Simulation summary

α-quartz SiO₂ in P3₂21, Sn_Si–Oᵢ, lowest formation energy configuration for each q; DD-r2SCAN (remark: the supercell may bias an open shell's anisotropy; not checked against measurements); change in formation energy per unit tensile biaxial strain in the (001) plane for charge state +1 with the Fermi level at the valence band maximum: -105 meV/%; strain derivative of the defect formation energy for uniaxial stress along [100] (tensile strain positive), charge state +1, E_F at the VBM, minimum over defect orientations: -96 meV/%; max ∂E_form/∂ε for [100] uniaxial stress, tension positive, maximum taken over orientations, charge state q = +1, ε_F = VBM: 39 meV/%